First-principles data

Q: What does r2SCAN give for interstitial N at the 52.2° Σ75 asymmetric GB in bcc Mo with (3 4̄ 0)/(2 1̄1 10) planes (MLIP stability rank 2/147 (rank 1 most stable), solute coverage 0.67 atoms/nm²) (remark: not checked against measurements)?
A: The solute energy relative to that at its most favourable site in bulk Mo (negative values indicate a segregation tendency) is -2.04 eV.

Q: What does r²SCAN + a Boltzmann size-effect model give for θ-tantalum mononitride (single-crystalline, (101̄0) top surface, in-plane current with I ⟂ [0001], specularity parameter p = 0 at all surfaces) (remark: not checked against measurements; its bulk resistivity comes from a calculation that missed its lab check)?
A: The ρ(295 K) of a square wire, w = h = 5 nm is 377 micro-ohm cm, the ρ(295 K) of a square wire, w = h = 10 nm is 211 micro-ohm cm and the ρ(295 K) of a square wire, w = h = 20 nm is 124 micro-ohm cm.